{"formula": "vapor-phase H2S addition to MoO2Br2 producing MoO(OH)(SH)Br2", "xc": "ωB97X-D3(BJ)", "H···S distance for the cleaved bond in the product [Å]": 2.64, "H-S Mayer BO (cleaved bond, product)": 0.00, "new Mo–S bond length in the product [Å]": 2.37, "Mayer bond order of the product's new molybdenum–sulfur bond": 1.09, "new H–O bond length in the product [Å]": 0.97, "Mayer bond order of the product's new hydrogen–oxygen bond": 0.93}